amorphous In-Ga-Zn oxide (In:Ga:Zn = 1:4:1), O atom (bonded to 3 Ga; 2.87 Å from the defect) at an O vacancy (charge +2; the missing O was bonded to 3 Ga; nearest metals Ga at 2.4 Å, Ga at 2.7 Å, Ga at 2.9 Å, Ga at 3.3 Å and Ga at 3.5 Å) | DFT-r2SCAN (remark: such values missed their lab check; a learned potential made the glass) | quadrupole coupling C_Q of ¹⁷O: 4.55 MHz | field-gradient asymmetry η: 0.39
amorphous Ga-Zn mixed oxide with a molar Ga-to-Zn ratio of 1:2, O atom (bonded to 4 Zn at 1.91 to 2.03 Å), pristine, quenched model 7 | DFT-r2SCAN (remark: such values missed their lab check; a learned potential made the glass) | quadrupole coupling C_Q of ¹⁷O: -2.35 MHz | field-gradient asymmetry η: 0.68
amorphous Ga-Zn mixed oxide with a molar Ga-to-Zn ratio of 1:1, O atom (bonded to 3 Zn; 3.30 Å from the defect) at an O vacancy holding two H (charge +2; as one H on metal and a hydroxyl; the missing O was bonded to 1 Ga and 2 Zn; nearest metals Ga at 1.7 Å, Zn at 2.1 Å, Zn at 2.1 Å, Zn at 2.9 Å and Zn at 3.8 Å) | HSE06 on r2SCAN geometries (remark: such values missed their lab check; a learned potential made the glass) | quadrupole coupling C_Q of ¹⁷O: 5.82 MHz
a-InGaZnO (In:Ga:Zn = 1:1:2), O atom (bonded to 1 In and 3 Zn; 3.49 Å from the defect) at interstitial H (charge +1; as a hydroxyl; nearest metals Zn at 2.4 Å, Zn at 2.6 Å, Ga at 2.6 Å, In at 2.8 Å and Ga at 2.8 Å) | LAK on r2SCAN geometries (remark: such values missed their lab check; a learned potential made the glass) | quadrupole coupling C_Q of ¹⁷O: 2.16 MHz